{"compound": "BaCo2F6", "space_group": "P-31m", "method": "DFT-HSE06", "largest spin moment on one atom [μB]": 2.742}
{"compound": "Sn5SeTe4", "space_group": "R-3m, rhombohedral", "method": "DFT-r2SCAN", "remark": "doubtful: the gap is so narrow that the bands may be crossed or inverted", "calculated band gap [eV]": 0.02}
{"compound": "CaScLi2Ga2", "space_group": "P-3m1, trigonal", "system": "+4.5% (0001) biaxial strain", "method": "BEEF-vdW", "calculated band gap [eV]": 0.00}
{"compound": "SiS", "space_group": "Cmc21, orthorhombic", "method": "rVV10", "volume [Å³/atom]": 22.4}
{"compound": "MgHg2S3", "space_group": "P3m1", "method": "CAM-B3LYP", "volume [Å³/atom]": 25.0}
{"compound": "Ir2B3", "space_group": "P63/mmc, hexagonal", "method": "DFT-HSE06", "density of states within about 0.2 eV of the Fermi level [states/eV per atom]": 0.172}
{"compound": "ScCo3Al4", "space_group": "Im-3m", "method": "PBEsol+SOC", "calculated band gap [eV]": 0.00}
{"compound": "CsCl-type RuAl", "system": "+0.75% (110) biaxial strain", "method": "DFT-HSE06", "remark": "without LO-TO splitting", "highest zone-center phonon frequency [cm-1]": 319}
{"compound": "Po3Se2S4", "space_group": "P1, triclinic", "method": "SCAN", "remark": "doubtful: it includes the strain energy of another functional's geometry", "energy of mixing from PoSe2 and PoS2 in the C2/m structure [meV/atom]": 4.519}
{"compound": "Al3BP3Sb", "space_group": "P3m1", "system": "at 4 GPa", "method": "DFT-HSE06", "lowest optical phonon at the zone centre (negative if imaginary) [cm⁻¹]": 41.44}
{"compound": "CuBS2", "space_group": "I-42d, tetragonal", "system": "+2% (110) biaxial strain", "method": "DFT (LDA)", "volume [Å³/atom]": 13.9}
{"compound": "InGaBAs3", "space_group": "Imm2, orthorhombic", "method": "DFT-r2SCAN", "remark": "doubtful: the gap is so narrow that the bands may be inverted", "mean electron effective mass [m_e]": 0.06}